{"compound": "C1 In1 Sc1 Ti2", "space_group": "P4/mmm, #123", "method": "rev-vdW-DF2", "formation energy [eV/atom]": -0.6}
{"compound": "fcc palladium", "system": "+1.5% biaxial strain in the (111) plane", "method": "r2SCAN", "theoretical band gap [eV]": 0.0, "experimental value": "unstrained Pd (Fm-3m): band gap = 0 eV (a metal, no gap)"}